When a single Fe adatom on clean AlN(101̄0) is calculated with transition-state theory on PBEsol with r²SCAN+rVV10's prefactor (remark: the same calculation in r2SCAN+rVV10 missed its lab check on barriers), the k_hop,2 per path, second-easiest direction (T = 25 °C) is 8.8e-13 s⁻¹, the k_hop,2 per path, second-easiest direction (T = 100 °C) is 8.6e-08 s⁻¹, the k_hop,2 per path, second-easiest direction (T = 250 °C) is 0.043 s⁻¹ and the k_hop,2 per path, second-easiest direction (T = 400 °C) is 61 s⁻¹.

We ran transition-state theory on PBEsol with r²SCAN+rVV10's prefactor on a Pd adatom on Mo(211) (remark: the same calculation in r2SCAN+rVV10 missed its lab check on barriers) and found that its k_hop,2 per path, second-easiest direction (T = 25 °C) is 6.4e-11 s⁻¹, its k_hop,2 per path, second-easiest direction (T = 100 °C) is 2e-06 s⁻¹, its k_hop,2 per path, second-easiest direction (T = 250 °C) is 0.27 s⁻¹ and its k_hop,2 per path, second-easiest direction (T = 400 °C) is 190 s⁻¹.

When a single Al adatom on Cu(110) under 3% of biaxial compression is calculated with transition-state theory on PBEsol with r²SCAN+rVV10's prefactor (remark: not checked against measurements; the adatom is metastable, as it's lower once it enters or rearranges the surface), the k_hop,2 per path, second-easiest direction (T = 25 °C) is 8.3e-09 s⁻¹, the k_hop,2 per path, second-easiest direction (T = 100 °C) is 0.00013 s⁻¹, the k_hop,2 per path, second-easiest direction (T = 250 °C) is 8.5 s⁻¹ and the k_hop,2 per path, second-easiest direction (T = 400 °C) is 3900 s⁻¹.

We ran transition-state theory on RPBE on an isolated Ru adatom on two pseudomorphic Mo layers grown on Ru(0001) (remark: not checked against measurements; the search for paths was incomplete; a lower route may have been missed; the adatom is partly embedded, or the surface buckles under it; the added element's arrangement is assumed; the prefactor is assumed, and may be tenfold off) and found that its k_hop,2 per path, second-easiest direction (T = 25 °C) is 1.7e+06 s⁻¹, its k_hop,2 per path, second-easiest direction (T = 100 °C) is 4.5e+07 s⁻¹, its k_hop,2 per path, second-easiest direction (T = 250 °C) is 2e+09 s⁻¹ and its k_hop,2 per path, second-easiest direction (T = 400 °C) is 1.7e+10 s⁻¹.

When a single germanium adatom on the bare NiSi(010) surface indexed in the Pnma setting with b as the smallest lattice parameter is calculated with transition-state theory on rev-vdW-DF2 with r²SCAN+rVV10's prefactor (remark: the same calculation in r2SCAN+rVV10 missed its lab check on barriers; probably depends on the cell's size; the thin slab distorts; the surface is metastable, as it has a lower form), the k_hop,2 per path, second-easiest direction (T = 25 °C) is 0.035 s⁻¹, the k_hop,2 per path, second-easiest direction (T = 100 °C) is 23 s⁻¹, the k_hop,2 per path, second-easiest direction (T = 250 °C) is 39000 s⁻¹ and the k_hop,2 per path, second-easiest direction (T = 400 °C) is 2.4e+06 s⁻¹.

When a single O adatom on clean InAs(110) is calculated with transition-state theory on r²SCAN+rVV10 (remark: this method missed its lab check on barriers; the saddle lies beneath the surface), the k_hop,2 per path, second-easiest direction (T = 25 °C) is 5.6e-17 s⁻¹, the k_hop,2 per path, second-easiest direction (T = 100 °C) is 4e-11 s⁻¹, the k_hop,2 per path, second-easiest direction (T = 250 °C) is 0.00019 s⁻¹ and the k_hop,2 per path, second-easiest direction (T = 400 °C) is 0.98 s⁻¹.

We ran transition-state theory on r²SCAN+rVV10 on a single Sb adatom on clean GaAs(110) (remark: this method missed its lab check on barriers) and found that its k_hop,2 per path, second-easiest direction (T = 25 °C) is 1.9e-08 s⁻¹, its k_hop,2 per path, second-easiest direction (T = 100 °C) is 0.00022 s⁻¹, its k_hop,2 per path, second-easiest direction (T = 250 °C) is 9.7 s⁻¹ and its k_hop,2 per path, second-easiest direction (T = 400 °C) is 3600 s⁻¹.

We ran transition-state theory on r²SCAN+rVV10 with PBEsol's prefactor on a F adatom on W(211) (remark: this method missed its lab check on barriers; the program warned about an electronic state; the slab's magnetism may be an artefact) and found that its k_hop,2 per path, second-easiest direction (T = 25 °C) is 2.4e-14 s⁻¹, its k_hop,2 per path, second-easiest direction (T = 100 °C) is 5.2e-09 s⁻¹, its k_hop,2 per path, second-easiest direction (T = 250 °C) is 0.0063 s⁻¹ and its k_hop,2 per path, second-easiest direction (T = 400 °C) is 15 s⁻¹.

We ran transition-state theory on HSE06//r²SCAN+rVV10 with r²SCAN+rVV10's prefactor on a single Bi adatom on clean InP(110) (remark: the same calculation in r2SCAN+rVV10 missed its lab check on barriers) and found that its k_hop,2 per path, second-easiest direction (T = 25 °C) is 3.2e-05 s⁻¹, its k_hop,2 per path, second-easiest direction (T = 100 °C) is 0.080 s⁻¹, its k_hop,2 per path, second-easiest direction (T = 250 °C) is 580 s⁻¹ and its k_hop,2 per path, second-easiest direction (T = 400 °C) is 81000 s⁻¹.

When a F adatom on Ir(110) is calculated with transition-state theory on r²SCAN+rVV10 with PBEsol's prefactor (remark: this method missed its lab check on barriers; the program warned about an electronic state; the slab's magnetism may be an artefact), the k_hop,2 per path, second-easiest direction (T = 25 °C) is 3.3e+08 s⁻¹, the k_hop,2 per path, second-easiest direction (T = 100 °C) is 1.9e+09 s⁻¹, the k_hop,2 per path, second-easiest direction (T = 250 °C) is 1.4e+10 s⁻¹ and the k_hop,2 per path, second-easiest direction (T = 400 °C) is 4.3e+10 s⁻¹.

We ran transition-state theory on rev-vdW-DF2 on a single Na adatom on clean RuAl(110) (remark: the same calculation in r2SCAN+rVV10 missed its lab check on barriers) and found that its k_hop,2 per path, second-easiest direction (T = 25 °C) is 3.3e+09 s⁻¹, its k_hop,2 per path, second-easiest direction (T = 100 °C) is 1.2e+10 s⁻¹ and its k_hop,2 per path, second-easiest direction (T = 250 °C) is 5e+10 s⁻¹.

We ran transition-state theory on PBEsol with r²SCAN+rVV10's prefactor on a single Co adatom on Ag(110) (remark: the same calculation in r2SCAN+rVV10 missed its lab check on barriers; the adatom is metastable, as it's lower once it enters or rearranges the surface) and found that its k_hop,2 per path, second-easiest direction (T = 25 °C) is 3e-13 s⁻¹, its k_hop,2 per path, second-easiest direction (T = 100 °C) is 3.3e-08 s⁻¹, its k_hop,2 per path, second-easiest direction (T = 250 °C) is 0.018 s⁻¹ and its k_hop,2 per path, second-easiest direction (T = 400 °C) is 28 s⁻¹.

We ran transition-state theory on PBEsol with r²SCAN+rVV10's prefactor on a Co adatom on Al(110) (remark: the same calculation in r2SCAN+rVV10 missed its lab check on barriers; the adatom is metastable, as it's lower once it enters or rearranges the surface; the prefactor is assumed, and may be tenfold off) and found that its k_hop,2 per path, second-easiest direction (T = 25 °C) is 2.7e-17 s⁻¹, its k_hop,2 per path, second-easiest direction (T = 100 °C) is 2.1e-11 s⁻¹, its k_hop,2 per path, second-easiest direction (T = 250 °C) is 0.00011 s⁻¹ and its k_hop,2 per path, second-easiest direction (T = 400 °C) is 0.61 s⁻¹.